Simulation summary

PET-OMat-S (machine-learned potential) run on Sc3Ni2Zn (P4/mmm) finished: V/N = 17 A^3/atom
DFT (LDA) run on ThAgLiTl₂O₄ (No. 8) finished: m_e* = 0.93 m₀
DFT (PBEsol) run on lithium silver bismuth bromide (Li₂AgBiBr₆) (No. 146), +1% isotropic strain within the (0001) plane finished: calculated E_gap = 2.4 eV
DFT (r2SCAN) run on Na5F4Br (I4/m) finished: formation energy = -2.6 eV atom⁻¹
r²SCAN+D3(BJ) run on Ba₄Te₃Se (No. 221) finished: V/N = 42 A^3/atom
OFR2 run on AlB2-type CrB2 (P6/mmm) finished: net magnetic moment μ = 0.6 μ_B/atom
DFT (PBEsol) run on erbium bismuth telluride (Er₂BiTe) (No. 166), at the lattice parameters of Y₂BiTe finished: average nearest-neighbor distance = 3.076 Å, avg. NN distance at the Er site (6 neighbors) = 3.081 Å
DFT (r2SCAN) run on calcium copper phosphide (CaCu₄P₂) (No. 166) finished: lowest zone-centre optic mode frequency (negative when imaginary) = 78.90 cm⁻¹
MACE-MPA-0 (machine-learned potential) run on Ba₂CN₂O (No. 166) finished: C44 = 6.40 GPa, polycrystalline Poisson's ratio ν (Hill average) = 0.436, isotropic aggregate V_P = 4.030 km s⁻¹, polycrystalline shear wave velocity = 1.357 km s⁻¹, Debye temperature (elastic) = 167.0 K
DFT (r2SCAN) run on indium gallium aluminum arsenide (InGa₂Al₂As₅) (No. 119) finished: lattice parameter a = 4.070 Å, length of lattice vector c = 28.84 Å, theoretical density = 4.747 g/cm³, average nearest-neighbor distance = 2.479 Å
DFT (PBEsol) run on InAlZn₄Sr₂Si₂ (No. 5) finished: V/N = 20 A^3/atom
DFT (LDA) run on KNaIn2Si2 (P4mm) finished: formation energy = 0.0 eV atom⁻¹
DFT (r2SCAN) run on K₄SiGeP₄ (No. 23), uniaxially strained by +1% along [001] finished: lattice parameter a = 6.215 Å, lattice parameter b = 6.844 Å, length of lattice vector c = 13.15 Å, theoretical density = 2.263 g/cm³, average nearest-neighbor distance = 2.713 Å, shortest bond length from Ge to its first coordination sphere = 2.348 Å
TPSS run on Al₂Ta₄CN (No. 164) finished: formation energy = -0.6 eV atom⁻¹
DFT (PBEsol) run on potassium gold selenide (K₃AuSe₂) (No. 167) finished: ε_s = 7
DSH run on lithium sodium copper oxide (LiNa₂CuO₂) (No. 139) finished: calculated E_gap = 5.1 eV
r²SCAN0 run on Al₃AgAs₂Se₂ (No. 115) finished: calculated smallest valence-to-conduction band gap at the same k-point = 3.022 eV
DFT (PBEsol) run on scandium nickel arsenide (ScNiAs) (No. 216) finished: n_∞ (orientational average) = 4.176, birefringence Δn (n_e − n_o) = 0.000
HISS run on intermetallic Nb₂W₃Mo₄ (No. 164), -1% isotropic strain within the (0001) plane finished: density of states N(E) averaged over approximately E_F ± 0.2 eV = 0.268 states/eV per atom, E(ε) − E(0) = 4.382 meV atom⁻¹, mean in-plane stress σ_∥ (positive = tensile) = -4.234 GPa
PET-OMAD-S (machine-learned potential) run on In3GaBi4 (P-4m2) finished: formation energy = 0.1 eV atom⁻¹
DFT (LDA) run on Co₂Ni₂GeTi (No. 99) finished: calculated E_gap = 0.0 eV
DFT (r2SCAN) run on francium silver fluoride (FrAgF₅) (No. 12), -1% isotropic strain within the (010) plane finished: lattice parameter a = 11.12 Å, lattice parameter b = 4.229 Å, length of lattice vector c = 6.960 Å, theoretical density = 5.532 g/cm³, average nearest-neighbor distance = 2.130 Å, shortest bond length from F to its first coordination sphere = 1.907 Å
DFT (r2SCAN) run on intermetallic Y₂Pt₂Ag (No. 71) finished: density of states N(E) averaged over approximately E_F ± 0.2 eV = 0.493 states/eV per atom, directionally averaged bare plasma frequency = 3.425 eV, direction-averaged ρλ = 21.31 10⁻¹⁶ Ω m²
rVV10 run on CrAlO₂Cl₂ (No. 25) (remark: without LO-TO splitting) finished: highest-frequency Γ mode without LO–TO splitting = 669 cm⁻¹
DFT (PBEsol) run on intermetallic TaIr₅ (No. 65), -0.75% isotropic strain within the (001) plane finished: V/N = 14 A^3/atom
MACE-MPA-0 (machine-learned potential) run on barium nickel sulfide (Ba₂Ni₃S₅) (No. 65) finished: lowest zone-centre optic mode frequency (negative when imaginary) = -38.48 cm⁻¹
HISS run on sodium lithium oxide (NaLiO₂) (No. 187) finished: m_e* = 0.66 m₀
DFT (r2SCAN) run on zirconium titanium oxide (Zr₃TiO₈) (No. 215), +0.8% isotropic strain within the (001) plane finished: calculated smallest valence-to-conduction band gap at the same k-point = 3.891 eV
AM05 run on hcp Mg (P63/mmc), -2.4% uniaxial strain along [11-20] finished: density of states N(E) averaged over approximately E_F ± 0.2 eV = 0.400 states/eV per atom, average band velocity magnitude at E_F = 9.253 10⁵ m/s, directionally averaged bare plasma frequency = 7.609 eV, direction-averaged ρλ = 9.676 10⁻¹⁶ Ω m², E(ε) − E(0) = 2.235 meV atom⁻¹, uniaxial stress σ (positive in tension) = -1.096 GPa
DFT (r2SCAN) run on Na₂K₂SiO₄ (No. 12) (remark: doubtful) finished: harmonic average of the effective mass of holes over crystal directions = 1.075 m₀
DFT (PBEsol) run on Sn₅Si₂C (No. 156), under 8 GPa finished: lowest zone-centre optic mode frequency (negative when imaginary) = 12.12 cm⁻¹
DFT (PBEsol) run on Rb4PbP2 (R-3m) finished: lowest zone-centre optic mode frequency (negative when imaginary) = -138.5 cm⁻¹